Calculated properties

Pt5HgP (P4/mmm) (r2SCAN structure) was studied in LAK + Boltzmann transport with a constant relaxation time (remark: the same calculation in r2SCAN missed its lab check on Hall coefficients for a constant mean free path; a component's sign depends on the scattering that is assumed), where its ordinary weak-field Hall coefficient at 295 K (negative if electron-like) (field along a) equals 0.381 ×10⁻¹⁰ m³/C, its ordinary weak-field Hall coefficient at 295 K (negative if electron-like) (field along c) equals -0.277 ×10⁻¹⁰ m³/C and its ordinary weak-field Hall coefficient at 295 K (negative if electron-like) (averaged over directions) equals 0.162 ×10⁻¹⁰ m³/C.
Within r2SCAN+rVV10, initially bare Ir(111), after adsorbing 15.7 H per nm² (0.76 nm² cell) (remark: this method missed its lab check on level shifts) is found to have a work function of 5.05 eV and a change in work function from the unmodified surface of -0.60 eV.
Within r2SCAN+rVV10, a shorted capacitor of tetragonal (P4mm) BaTiO3 (001) between Co-ended CoAl(001) electrodes (16 cation planes thick, ending in TiO2 below and BaO above, CsCl-type CoAl strained to fit the film, abrupt single-domain model, polarized toward the top interface, at the interface that the polarization points away from) (remark: not checked against measurements) is found to have an areal density of contacts from the film's Ti to the electrode's Al of 6.4 per nm², a shortest length of contacts from the film's Ti to the electrode's Al of 3.26 Å and a mean length of contacts from the film's Ti to the electrode's Al of 3.26 Å.
An O atom (neighbours Ga at 1.82 Å (which has 4 O), Zn at 1.95 Å (4 O), In at 2.16 Å (5 O)) in In-Ga-Zn oxide (amorphous, 1:1:4 metal atomic ratio) (no defects, quench #3, broadening = 1 eV, energy calibrated to expt. ZnO peak) was studied in r2SCAN with a full core hole (remark: such values missed their lab check; a learned potential made the glass), where its onset of the O K-edge absorption (where the cross-section reaches 0.25 Mb) equals 531.90 eV, its centroid of the O K-edge absorption (over 528 to 548 eV) equals 538.48 eV, its peak energy of the O K-edge absorption (1st of 4 peaks) equals 533.2 eV, its peak energy of the O K-edge absorption (2nd of 4 peaks) equals 535.9 eV, its peak energy of the O K-edge absorption (3rd of 4 peaks) equals 542.9 eV and its peak energy of the O K-edge absorption (4th of 4 peaks) equals 545.9 eV.
Within DD-r2SCAN, Mn replacing Sn in rutile SnO2 (P42/mnm) (minimum-energy configuration at every charge state) (remark: not checked against measurements) is found to have a transition level above valence band (0/-1) of 2.90 eV, a pressure coefficient of the transition level's height above the valence band (0/-1) of 36 meV/GPa and a pressure coefficient of the transition level's depth below the conduction band (0/-1) of 17 meV/GPa.
(cyclopentadienyl)tris(dimethylamido)hafnium adsorbed on a full inhibitor layer of methanethiol (bound by MeSH + OH* → CH3S* + H2O; 3.3 per nm²) on a-HfO2 with a surface OH coverage of 6.7 per nm² (1.19 nm² surface unit cell, gas-phase pressure of 10 Pa) was studied in transition-state theory on rev-vdW-DF2//r2SCAN+rVV10 (remark: not checked against measurements; one patch of a glass that a learned potential made; with estimated vibrations), where its log10 of the equilibrium fractional coverage by the intact molecule, ignoring reactions (250 °C) equals -7.6.
An O atom (neighbours Ga at 1.87 Å (which has 4 O), Zn at 1.96 Å (4 O), Zn at 2.14 Å (4 O), Ga at 2.24 Å (5 O)) in amorphous-phase InGaZnO4 (no defects, quench #6, broadening = 1 eV, energy calibrated to expt. ZnO peak) was studied in r2SCAN with a full core hole (remark: not checked against measurements; a learned potential made the glass), where its peak cross-section of the O K-edge absorption (1st of 3 peaks) equals 1.28 Mb, its peak cross-section of the O K-edge absorption (2nd of 3 peaks) equals 0.83 Mb and its peak cross-section of the O K-edge absorption (3rd of 3 peaks) equals 0.37 Mb.
the aqueous conversion of [Ag(C2H8N2)(H2O)2]⁺ (roughly tetrahedral, singlet, ligand bound by 2 amine N) to [Ag(C2H8N2)(H2O)]⁺ (trigonal planar, singlet, ligand bound by 2 amine N) (balanced by liquid water; ligand, in any protonation state: ethylenediamine) was studied in LC-ωPBE-D3(BJ)/SMD//B3LYP-D4 with no outer waters (remark: not checked against measurements), where its standard Gibbs energy change at 25 °C equals -10.1 kJ/mol.
Within RPBE on rescaled rev-vdW-DF2 geometries, Cl in place of one Si atom 2.7 Å below the Si-terminated IrSi(011) surface (axes b < a < c) (remark: the same calculation in rev-vdW-DF2 missed its lab check on pure metals; a whole plane shifted sideways, so it may depend on the slab's size) is found to have a substitution energy (Cl taken from gaseous HCl minus ½ H2, Si returned to solid Si) of 5.22 eV.
An In atom (neighbours O at 2.06, 2.08, 2.14, 2.25 and 2.38 Å; nearest metal In at 3.19 Å; 2.09 Å from the defect) at an O vacancy (charge +1; the missing O was bonded to 4 In; nearest metals In at 2.1 Å, In at 2.1 Å, In at 2.4 Å, In at 2.4 Å and Ga at 3.8 Å) in amorphous In-Ga mixed oxide with a molar In-to-Ga ratio of 2:1 was studied in HSE06 on r2SCAN geometries (remark: a learned potential made the glass; it may ionize in a larger cell), where its net s spin on the atom (in its PAW sphere) equals 0.038 electrons, its net p spin on the atom (in its PAW sphere) equals 0.036 electrons and its net d spin on the atom (in its PAW sphere) equals 0.013 electrons.
GaMe3 adsorbed on θ-TaN(0001), with a full layer of NH in the places of the next N (non-dissociative adsorption, θ = 1.12 nm⁻²) was studied in r2SCAN+rVV10 (remark: an idealized termination), where its deformation energy of the surface equals 0.03 eV, its deformation energy of the adsorbate equals 0.03 eV, its interaction energy of the deformed adsorbate and surface equals -0.68 eV and its nonlocal dispersion term of the adsorption energy equals -0.42 eV.
a Si-site vacancy near SiO2 on Si(001), model #3 (0.6 Å on the Si side of interface 2, site with 2 O and 2 Si bonded neighbours) was studied in DFT-HSE06 (remark: one site in one model; includes a wider rearrangement of the stack; not converged with the cell's size; this method missed its lab check), where its effective correlation energy U (charge +1) equals 1.26 eV, its effective correlation energy U (charge 0) equals 1.66 eV and its effective correlation energy U (charge -1) equals -0.78 eV.
Ru_6 cluster on the clean GaN(10-10) surface (lowest-energy isomer identified, without surface reaction) was studied in HSE06+D3(BJ)//r2SCAN+rVV10 (remark: the same calculation in r2SCAN+rVV10 missed its lab check; a larger cell may hold a lower, longer shape; the program warned about an electronic state; the flat form isn't level), where its binding energy per atom against isolated adatoms (positive if bound) equals 1.42 eV, its binding energy per atom against free atoms (positive if bound) equals 4.18 eV and its energy to split into adsorbed clusters of 4 and 2 atoms equals 2.62 eV.
Within transition-state theory on optB88-vdW//r2SCAN+rVV10, the reaction HCOOH → O2CH* + H* (by O-H scission, opening one of the surface's Si-O bonds) on a-SiO2 with a surface OH coverage of 4.1 per nm² (1.45 nm² surface unit cell, gas-phase pressure of 10 Pa) (remark: r2SCAN+rVV10 missed its lab check on sticking probabilities; a lower path may exist; one patch of a glass that a learned potential made; the product can fall back, so it assumes a further step that takes 1 s; the slab has a lower form; with estimated vibrations) is found to have a log10 of the net rate per site in s⁻¹, ignoring competing reactions (150 °C) of -4.4, a log10 of the net rate per site in s⁻¹, ignoring competing reactions (250 °C) of -4.3, a log10 of the net rate per site in s⁻¹, ignoring competing reactions (350 °C) of -5.9 and a log10 of the net rate per site in s⁻¹, ignoring competing reactions (450 °C) of -7.1.
Within DFT (LDA), monoclinic (P21/c) Hf0.5Zr0.5O2 with Ti on 18.8% of the cation sites (stress-free, one quasi-random Hf13Zr13Ti6O64 cell) (remark: not checked against measurements) is found to have an energy relative to the polar Pca21 phase of -59.2 meV per formula unit.
Interstitial N in ordered Hf0.5Zr0.5O2 (Pc) (polar orthorhombic phase, alternating Hf/Zr (001) layers, charge state +3) was studied in DFT-r2SCAN (remark: such values missed their lab check, which had only other elements; the frozen core may make Hf's shifts 10 to 20% too large), where its initial-state Hf 4f binding-energy shift from the perfect crystal (one atom 2.3 Å from the defect's centre) equals 0.55 eV, its initial-state Hf 4f binding-energy shift from the perfect crystal (one atom 2.4 Å from the defect's centre) equals 0.65 eV and its initial-state Hf 4f binding-energy shift from the perfect crystal (one atom 3.4 Å from the defect's centre) equals 0.43 eV.
Within ωB97M-V/SMD//B3LYP-D4, the first transition state in the aqueous cleavage of the Si-N bond of Si(OH)3-NHSiH3 (a cluster model of silicon nitride) by HF with HCl (3 further explicit waters, etchant at 1 mol/L, its parts already together, associative path; at this point: Si-F forms and H transfer) is found to have a Si-N Wiberg bond order (bond to the leaving group) of 0.49, an intrinsic atomic orbital charge on the central Si of 1.90 e, an intrinsic atomic orbital charge on the leaving N of -0.95 e and a Si-F Wiberg bond order (forming bond) of 0.17.
Within HISS, Bi replacing In in bixbyite In2O3 (Ia-3) (In sublattice position coordinated by 6 O atoms, mean separation 2.19 Å, total spin magnetization 0 μB (charge state +2), 1 μB (charge state +1), metastable state of the +2 defect) (remark: such values missed their lab check) is found to have a relaxation energy (charge +2, from the geometry of charge +1) of 1.17 eV, a Huang Rhys factor (charge +2, from the geometry of charge +1) of 20, an effective phonon energy (charge +2, along the +2/+1 configuration coordinate) of 56 meV and an effective phonon energy (charge +1, along the +2/+1 configuration coordinate) of 51 meV.
Within harmonic transition-state theory on rev-vdW-DF2, CH2CHCH* ⟶ CHCHCH* + H* at the Si-terminated (011) facet of RhSi (MnP structure type, lattice constants b < a < c) (remark: this method missed its lab check on barriers) is found to have a log10 of the forward rate constant in s⁻¹ (200 °C) of 7.1, a log10 of the forward rate constant in s⁻¹ (300 °C) of 8.1, a log10 of the forward rate constant in s⁻¹ (400 °C) of 8.9 and a log10 of the backward rate constant in s⁻¹ (300 °C, per site at unit coverages) of 9.2.
Si substituting for Ti at the coincidence interface of C54 TiSi2(001) with Si-terminated 3C-SiC(111) (substituting for Ti 3.4 Å from the interface plane, one antisite atom per 0.59 nm², matched at 3:7 surface cells, rotated by 10.7°, SiC strained by 1.6% and 1%, with a the shortest axis and c the longest) was studied in DFT-r2SCAN (remark: not checked against measurements; an idealized interface, with no sites tried inside the SiC), where its segregation energy from a substitutional site in bulk TiSi2 (negative if bound) equals -1.32 eV.
Within PBE0-D3(BJ)//ωB97X-D3(BJ), gas-phase GaH2F fragmenting into GaH2 and atomic fluorine (remark: not checked against measurements) is found to have a bond dissociation energy at 0 K of 5.51 eV.
Hf-substituted perovskite SrTiO3 (1 Hf on Ti sites per 4 formula units) (P4 film in (001) orientation, strained -3% along both in-plane directions) was studied in DFT (LDA) (remark: not checked against measurements; for one orientation of the dopants), where its strain energy relative to the stress-free cell equals 72.1 meV per formula unit and its mean in-plane stress (positive if tensile) equals -8.5 GPa.
Within DFT-r2SCAN, decohesion between adjacent (0001) planes in WC (P-6m2) (crystallizing in a WC-type lattice) (remark: this method missed its lab check; leaves out plastic flow and lattice trapping) is found to have a Griffith mode-I fracture toughness of 2.57 MPa m^0.5.
Within r2SCAN+rVV10//rev-vdW-DF2, the reaction Al(acac)(CH3)* → Al(acac)* + CH3* on Al/Co-terminated CoAl(110) (acac: acetylacetonate) (remark: this method puts whole depositions too far uphill; the program warned about an electronic state; the slab's lower magnetic state isn't used) is found to have a reaction energy (each species adsorbed separately) of 0.03 eV.